At the DFT (PBEsol) level, Zn₄AgAu₂(0001) surface in #166 (t_film = 6.9 Å) (remark: doubtful) shows a work function of 4.22 eV.
At the DFT (PBEsol) level, B(Si)⁰ in Fe₆BSi₂ in #157 (27 atoms/cell) shows a density of states within about 0.4 eV of the Fermi level of 0.715 states/eV per atom, a spin polarisation near the Fermi level of -34.92 %, a net spin moment of the cell of 35.71 μB and a largest spin moment on one atom of 2.252 μB.
According to N12, AlCu₃Ni₄(100) surface in #139 (t_film = 9.0 Å) has a density of states within about 0.2 eV of the Fermi level of 0.615 states/eV per atom.
According to hybrid DFT (HSE06), CoPTe(100) surface in #31 (t_film = 5.4 Å) (remark: doubtful: it includes the strain energy of another functional's geometry) has a surface energy of 1.20 J/m².
At the DFT (r2SCAN) level, Al₂CuAgS₄(100) surface in #121 (t_film = 13.3 Å) shows an ionization potential of 6.02 eV.
At the TM level, MoTiC in #160 shows a density of states within about 0.4 eV of the Fermi level of 0.729 states/eV per atom.
According to DFT (PBEsol), FeNaH₃ in #194 has a net moment of 0.35 μB per atom.
At the DFT (PBEsol) level, CrPdO₄(110) surface in #109 (t_film = 6.7 Å) shows a calculated band gap of 0.00 eV.
At the DFT (LDA) level, In₂Ir₂Sr in #69 shows a volume of 21.7 Å³ per atom.
According to r²SCAN+SOC, AuSrP(001) surface in #198 (t_film = 6.5 Å) has an electron affinity of 3.42 eV.
According to r²SCAN+rVV10, TaFe4Zn in F-43m has a density of states within about 0.4 eV of the Fermi level of 0.613 states/eV per atom, a spin polarisation near the Fermi level of -5.18 % and a largest spin moment on one atom of 2.189 μB.
At the CHGNet 0.3.0 (machine-learned potential) level, MnRb₂F₅ in #123 (remark: not the ground state) shows an elastic constant C44 of 8.47 GPa, a Poisson's ratio (Hill average) of 0.329, a longitudinal speed of sound in a polycrystal of 3.274 km/s, a transverse speed of sound in a polycrystal of 1.653 km/s and an elastic Debye temperature of 203.1 K.
According to BLYP, the (100) surface of BaIrRhP2 in I-4m2 (5.9 Å film) (remark: doubtful: it includes the strain energy of another functional's geometry) has a surface energy of 0.63 J/m².
At the AM05 level, Ag₂FeLa₅ in #55 (remark: doubtful: it includes the strain energy of another functional's geometry) shows an energy of formation of -0.05 eV per atom.
According to DFT (PBEsol), AlHfC₂(110) surface in #123 (t_film = 6.8 Å) has a density of states within about 0.2 eV of the Fermi level of 0.619 states/eV per atom.
According to HISS+SOC, RhKCs₂Cl₆(110) surface in #225 (t_film = 11.2 Å) has an electron affinity of 3.43 eV.